Computed values

We ran Stillinger-Weber (force field) on ZnSe (uniaxial strain ∥ [110]: +0.75%) and found that its strain energy is 0.299 meV/atom and its uniaxial normal stress (compression negative) is 0.545 GPa. When alpha-O [C2/m] (at 1.5 GPa) is calculated with rVV10, the maximum local spin moment is 0.644 Bohr magnetons. When CaSiN2 [I-42d] is calculated with PET-OMat-S+D3(BJ) (machine-learned potential), the lowest zone-centre optic mode frequency (negative when imaginary) is 161.2 cm^-1. We ran PET-OMat-S (machine-learned potential) on Nb<sub>5</sub>Pd [Cmmm] (under biaxial strain of -1% in the (010) plane) (remark: without LO-TO splitting) and found that its ω<sub>max</sub>(Γ) is 230 cm^-1. When PbSe [P3m1] is calculated with r2SCAN+rVV10 (remark: without LO-TO splitting), the ω<sub>max</sub>(Γ) is 127 cm^-1. Experiment gives PbSe (Fm-3m) a zone-centre TO phonon of 44 cm⁻¹ (300 K). We ran r2SCAN on Ta<sub>3</sub>ZrTi<sub>2</sub>N<sub>6</sub> [P4/mmm] and found that its volume is 10.5 A^3/atom. When L12 Ti<sub>3</sub>Al is calculated with RPA@r2SCAN, the ΔE relative to P63/mmc is 41.37 meV/atom. When Ga4AlSb5 [Imm2] is calculated with PET-OMat-S (machine-learned potential), the enthalpy of formation is -0.14 eV atom⁻¹. When BaZnGa [Imm2] (at the lattice parameters of SrZnGa) is calculated with r2SCAN, the bulk resistivity at room temperature is 100.2 μΩ cm. When Sc2AlN3 [I4/mmm] is calculated with HSE06, the calculated minimum direct band gap is 1.465 eV. We ran r2SCAN on CsKCdS<sub>2</sub> [P3m1] and found that its enthalpy of formation is -0.97 eV atom⁻¹. We ran HSEsol on Hf2MoFe [Fm-3m] and found that its volume is 16.3 A^3/atom. We ran PET-OMat-S+D3(BJ) (machine-learned potential) on chalcopyrite ZnSnN<sub>2</sub> and found that its lattice thermal conductivity at 300 K, averaged over x, y and z is 45.55 W/(m K), its phonon thermal conductivity κ<sub>ph</sub> in the plane normal to c at 300 K is 44.29 W/(m K), its lattice contribution to the c-axis thermal conductivity at 300 K is 48.07 W/(m K) and its directionally averaged lattice thermal conductivity at 300 K without isotope scattering is 52.51 W/(m K). We ran HSE06+BSE on SbOF [P2<sub>1</sub>] and found that its E<sub>B</sub> of the lowest-lying direct exciton is 0.422 eV, its excitation energy of the lowest-lying bright excitonic state is 3.776 eV and its refractive index n at 589 nm with electron-hole interaction is 2.217. We ran LAK on NiRhSi<sub>4</sub> [P4/mmm] (remark: doubtful) and found that its density of states N(E) averaged over approximately E<sub>F</sub> ± 0.4 eV is 0.222 states/eV per atom. When KTlCu<sub>4</sub>Nb<sub>2</sub>S<sub>8</sub> [Pm] (under biaxial strain of -1% in the (100) plane) is calculated with PBEsol (remark: without LO-TO splitting), the ω<sub>max</sub>(Γ) is 446 cm^-1. We ran r2SCAN on SrZn<sub>2</sub>SnSi [I4mm] and found that its c-axis resistivity scaling figure of merit (ρ<sub>0λ</sub>) is 45.76 10⁻¹⁶ Ω m². When CsScS<sub>2</sub> [R-3m] is calculated with PBEsol (remark: without LO-TO splitting), the ω<sub>max</sub>(Γ) is 318 cm^-1. We ran WC on BaLuO<sub>6</sub>Br [P312] and found that its electron effective mass m* is 0.59 m0. When TiRuFeGe [F-43m] (+3% uniaxial strain along [001]) is calculated with PBEsol, the strain energy is 10.64 meV/atom and the uniaxial normal stress (compression negative) is 8.672 GPa. We ran LDA on PtIrNi<sub>2</sub>Al<sub>4</sub> [Pmm2] and found that its enthalpy of formation is -0.83 eV atom⁻¹. When LaThN<sub>2</sub>I [P2<sub>1</sub>/m] is calculated with HISS+SOC, the compression modulus is 50 GPa. We ran PBEsol+DMFT on YTiCu [P4/nmm] and found that its calculated energy band gap is 0.00 eV. We ran r2SCAN on NiAl<sub>4</sub> [R-3m] and found that its volume is 14.5 A^3/atom.